DFT results

Formula & Space group & System & Functional & Result \\
\hline
rock-salt BaS & Fm-3m & - & DFT-LDA & Poisson's ratio (Voigt–Reuss–Hill average) 0.271; aggregate compressional wave velocity VP 4.400 km s⁻¹; transverse sound velocity vt of the polycrystalline aggregate 2.466 km s⁻¹; Debye temperature derived from elastic moduli 260.1 K \\
hexagonal CuRbSe & P63/mmc & - & PET-MAD-S 1.6 (machine-learned potential) & bulk modulus B 37 GPa \\
Ti2NbMoC3 & Cm & - & PBEsol+DMFT & largest long-lived d-shell local moment in the paramagnetic state 0.079 Bohr magnetons; max. d-shell μ_inst 1.736 Bohr magnetons; quasiparticle mass renormalisation 1.087 \\
monoclinic Cr2O5Sr & P21/m & - & GGA-PBEsol & magnetic moment 0.0 Bohr magnetons per atom \\
Au4Ag2Li3 & C2/m & - & SOGGA & DOS within ~0.2 eV of EF 0.248 states/eV per atom \\
TiTaIrNi5 & Pmm2 & -1.5% biaxial strain in the (010) plane, other dimensions held & HSE12 & E_strained − E_unstrained 9.926 meV per atom; mean in-plane normal stress in the tension-positive convention -9.163 GPa \\
InGaPSb & P-4m2 & - & PET-MAD-S 1.6 (machine-learned potential) & bulk modulus B 56 GPa \\
UFeGa5 & P4/mmm & - & PET-OMat-S (machine-learned potential) & average volume per atom 17 Å^3/atom \\